crystal, space group, system, theory, remark, result
rhombohedral ordered CdS0.5Se0.5, R3m, "antimony on the selenium site (Sb_Se), substituted fraction x = 1/7", DFT-PBE, "doubtful: the moment doesn't fit the electron count, so bands are partly filled on this k-mesh", calculated highest occupied to lowest unoccupied eigenvalue gap 0.000 eV; calculated largest eigenvalue gap in the neighborhood of the Fermi level 0.251 eV
triclinic Bi3Sb3SeTe8, P1, -, PBE+D3, -, calculated highest occupied to lowest unoccupied eigenvalue gap 0.148 eV